Calculated properties

compound & system & method & remark & ¹⁷O C_Q [MHz] & electric field gradient asymmetry parameter \\
\hline
a-InGaZnO$_{4}$ (cooling rate 3 K/ps) & O atom (bonded to 1 In, 1 Ga and 1 Zn; 3.71 Å from the defect) at interstitial H (charge -1; as a hydroxyl; nearest metals Zn at 2.4 Å, Ga at 2.5 Å, In at 2.6 Å, In at 2.7 Å and Zn at 3.0 Å) & r2SCAN & such values missed their lab check; a learned potential made the glass; it may ionize in a larger cell; metals trap two of the electrons, and in HSE06 such forms are almost never as stable as charge +1; includes a lasting rearrangement of the glass & 3.32 & 0.70 \\
amorphous In-Ga-Zn oxide (In:Ga:Zn = 5:1:3) & O atom (bonded to 2 In and 2 Zn; 3.63 Å from the defect) at an O vacancy (charge +2; the missing O was bonded to 3 In and 1 Zn; nearest metals In at 2.3 Å, In at 2.3 Å, Zn at 2.6 Å, In at 2.6 Å and In at 3.7 Å) & r2SCAN & such values missed their lab check; a learned potential made the glass & 2.78 & 0.38 \\
In-Ga-Zn oxide (amorphous, 2:1:1 metal atomic ratio) & O atom (neighbours Ga at 1.83 Å (which has 4 O), Zn at 1.92 Å (4 O), In at 2.17 Å (5 O), In at 2.63 Å (6 O); 2.9 Å from the defect) at an O vacancy (charge +2; the missing O was bonded to 2 In and 1 Ga; nearest metals In at 2.3 Å, Ga at 2.4 Å, In at 2.4 Å, In at 2.7 Å and Ga at 3.5 Å) & LAK on r²SCAN geometries & such values missed their lab check; a learned potential made the glass; includes a lasting rearrangement of the glass & 4.06 & 0.32 \\
In-Ga-Zn oxide (amorphous, 1:2:1 metal atomic ratio) & O atom (bonded to 1 Ga and 3 Zn at 1.93 to 2.02 Å), defect-free, quenched sample 4 & r2SCAN & such values missed their lab check; a learned potential made the glass & 1.45 & 0.56 \\
In-Ga-Zn oxide (amorphous, 2:1:2 metal atomic ratio) & O atom (neighbours Zn at 1.97 Å (which has 4 O), In at 2.11 Å (6 O), In at 2.22 Å (5 O), In at 2.34 Å (6 O); 2.72 Å from the defect) at an O vacancy holding one H (charge +1; as H on metal; the missing O was bonded to 2 In and 2 Zn; nearest metals Zn at 1.8 Å, Zn at 1.9 Å, In at 2.2 Å, In at 2.6 Å and Ga at 3.4 Å) & LAK on r²SCAN geometries & such values missed their lab check; a learned potential made the glass; the sign means little, as η is near 1 & -1.48 & 0.92 \\